Calculated properties

Calculations on Ba2Si3O8 (P2_1/c) with DFT (r2SCAN) yield a self-trapping energy of the hole polaron of 1.20 eV, a hole polaron level depth (ε_pol − E_VBM) of 2.71 eV and an energy level above the VBM of a hole self-trapped on O of 2.71 eV.

With DFT (r2SCAN), we obtain for CaBiMgTaO6 (P2_1) a self-trapping energy of the hole polaron of 0.66 eV and a hole polaron level depth (ε_pol − E_VBM) of 1.53 eV.

Calculations on HfSn2O6 (P4_2/mnm) with DFT (r2SCAN) yield a self-trapping energy of the hole polaron of 0.25 eV and a hole polaron level depth (ε_pol − E_VBM) of 1.35 eV.

With DFT (r2SCAN), we obtain for Bi2Si3O9 (P63/m) a self-trapping energy of the hole polaron of 0.31 eV and a hole polaron level depth (ε_pol − E_VBM) of 1.60 eV.

With r²SCAN+rVV10, we obtain for SiTeO4 (P2_1/m) a self-trapping energy of the hole polaron of 0.63 eV and a hole polaron level depth (ε_pol − E_VBM) of 2.27 eV.

With DFT (r2SCAN), we obtain for Zn2TiO4 (P4122) a self-trapping energy of the hole polaron of 0.48 eV and a hole polaron level depth (ε_pol − E_VBM) of 1.30 eV.

Calculations on Na4SiO4 (P-42_1c) with DFT (r2SCAN) yield a self-trapping energy of the hole polaron of 0.91 eV and a hole polaron level depth (ε_pol − E_VBM) of 2.31 eV.

Calculations on CaYScHfO6 (Pc) with DFT (r2SCAN) yield a self-trapping energy of the hole polaron of 0.56 eV and a hole polaron level depth (ε_pol − E_VBM) of 1.62 eV.

With r²SCAN+rVV10, we obtain for NaTiO(OH)3 (R-3) a self-trapping energy of the hole polaron of 1.13 eV, a hole polaron level depth (ε_pol − E_VBM) of 2.76 eV and an energy level above the VBM of a hole self-trapped on O of 2.76 eV.

With r²SCAN+rVV10, we obtain for MgH2 (P-3m1) a self-trapping energy of the hole polaron of 0.55 eV and a hole polaron level depth (ε_pol − E_VBM) of 3.72 eV.

Calculations on YNb3O9 (P2_1) with DFT (r2SCAN) yield a self-trapping energy of the hole polaron of 0.71 eV and a hole polaron level depth (ε_pol − E_VBM) of 2.05 eV.

Calculations on GaSi2O4(AsO4) (P3_2) with r²SCAN+rVV10 yield a self-trapping energy of the hole polaron of 1.01 eV and a hole polaron level depth (ε_pol − E_VBM) of 2.40 eV.

With DFT (r2SCAN), we obtain for ilmenite-type NaNbO3 (R-3) a self-trapping energy of the hole polaron of 0.89 eV and a hole polaron level depth (ε_pol − E_VBM) of 2.55 eV.

Calculations on MgV2Si21O48 (C2) with r²SCAN+rVV10 yield a self-trapping energy of the hole polaron of 1.10 eV and a hole polaron level depth (ε_pol − E_VBM) of 2.32 eV.

Calculations on Zn2As2O7 (C2/c) with DFT (r2SCAN) yield a self-trapping energy of the hole polaron of 0.41 eV and a hole polaron level depth (ε_pol − E_VBM) of 2.09 eV.

Calculations on NaAlSiO4 (I-4) with DFT (r2SCAN) yield a self-trapping energy of the hole polaron of 1.21 eV, a hole polaron level depth (ε_pol − E_VBM) of 2.67 eV and an energy level above the VBM of a hole self-trapped on O of 2.67 eV.

Calculations on Y2O2(SO4) (C2/c) with DFT (r2SCAN) yield a self-trapping energy of the hole polaron of 0.83 eV and a hole polaron level depth (ε_pol − E_VBM) of 2.31 eV.

Calculations on CaO (I4/m) with DFT (r2SCAN) yield a self-trapping energy of the hole polaron of 0.53 eV and a hole polaron level depth (ε_pol − E_VBM) of 1.50 eV.

Calculations on Sr2VO4I (Pbcm) with DFT (r2SCAN) yield a self-trapping energy of the hole polaron of 0.54 eV and a hole polaron level depth (ε_pol − E_VBM) of 1.64 eV.

Calculations on KLiMg11O10F4 (P-3m1) with DFT (r2SCAN) yield a self-trapping energy of the hole polaron of 0.76 eV and a hole polaron level depth (ε_pol − E_VBM) of 2.15 eV.

Calculations on Al3H6B2C3P5O20 (P2_1) with DFT (r2SCAN) yield a self-trapping energy of the hole polaron of 0.40 eV and a hole polaron level depth (ε_pol − E_VBM) of 1.81 eV.

With DFT (r2SCAN), we obtain for LiBrF4 (I-4) a self-trapping energy of the hole polaron of 1.15 eV and a hole polaron level depth (ε_pol − E_VBM) of 3.14 eV.

Calculations on SnWO4 (P213) with DFT (r2SCAN) yield a self-trapping energy of the hole polaron of 0.94 eV and a hole polaron level depth (ε_pol − E_VBM) of 2.54 eV.

Calculations on Rb2CdBr2F2 (I4/mmm) with r²SCAN+rVV10 yield a self-trapping energy of the hole polaron of 0.54 eV and a hole polaron level depth (ε_pol − E_VBM) of 1.44 eV.